| Formula | Case | Theory | Remark | Zero-point vibrational energy (ZPVE) correction to the forward barrier height, with H [eV] | ZPE correction to Ea,fwd with D in place of H [eV] | Change in reverse barrier height due to zero-point energy, H case [eV] | ZPE(transition state) − ZPE(final state) for deuterium [eV] | ZPE correction to the reaction energy (H) [eV] | Change in reaction energy due to zero-point energy, deuterated [eV] |
|---|---|---|---|---|---|---|---|---|---|
| As dangling bond (backed by two Ga and one As) near the interface of Al2O3 on As-terminated GaAs(001) | 1.6 Å into the GaAs from interface 2, the lower As-terminated (001) face of GaAs against Al2O3, total charge 0, reaction: among the atoms of As• + H2O, a step that breaks Ga-As and O-H and forms As-H and Ga-O | r²SCAN | one path at one site in one model; a more direct path may be much lower; only H's modes are counted; not checked against measurements | -0.165 | -0.116 | -0.058 | -0.041 | -0.107 | -0.075 |